First-principles data

SnHf3O8 in P1 / DFT-r2SCAN / minimum coincidence cell area A_min on Si(111) (misfit ≤ 2%): 141 Å² / epitaxial strain on Si(111) (best simple match): 24.4 %
Ni9Mn2Nb in P4/mmm / DFT-r2SCAN / minimum coincidence cell area A_min on Si(111) (misfit ≤ 2%): 205 Å² / epitaxial strain on Si(111) (best simple match): 7.3 %